SnPtSe4 (#12), two-dimensional structure, 1 layer by DFT (LDA) -> ionization energy 5.66 eV
BN, Ge substituting for B in a sheet, 1 in 16 by DFT-PBE (remark: doubtful) -> ionization energy 5.00 eV
ordered InSe0.75S0.25 (#8), two-dimensional structure, 2 layers by HSE06@PBE (remark: doubtful) -> ionization energy 6.03 eV
CuPt-ordered Ga0.5Al0.5As (11-20), 4.0 Å film by HSE06@PBE -> ionization energy 5.82 eV